{"compound": "melt-quenched amorphous InGaZnO4 (quench rate 3 K/ps)", "system": "O atom (bonded to 2 In, 1 Ga and 1 Zn at 1.95 to 2.29 Å), no defects, quench #7", "method": "r²SCAN", "remark": "such values missed their lab check; a learned potential made the glass", "quadrupole coupling C_Q of ¹⁷O [MHz]": -1.87, "field-gradient asymmetry η": 0.50}
{"compound": "a-InGaZnO (In:Ga:Zn = 3:1:2)", "system": "O atom (bonded to 2 In and 2 Zn; 3.54 Å from the defect) at an O vacancy (charge +2; the missing O was bonded to 3 In; nearest metals In at 2.1 Å, In at 2.2 Å, In at 2.6 Å, In at 2.7 Å and Zn at 3.6 Å)", "method": "LAK on r2SCAN geometries", "remark": "such values missed their lab check; a learned potential made the glass", "quadrupole coupling C_Q of ¹⁷O [MHz]": -1.93}